Computed values

When tetragonal Tl4OF2 in I-42d is calculated with r²SCAN+rVV10, the mean atomic volume is 23.4 Å^3/atom.
When hexagonal intermetallic Tc2FeBe3 in P63/mmc (without spin polarization) is calculated with DFT (r2SCAN), the shear modulus μ is 147 GPa and the modulus of elasticity is 367 GPa.